[r²SCAN+rVV10] tetragonal Hg₄CdSe₅ (116) surface (I4̄m2): surface energy per unit area = 0.36 J m⁻²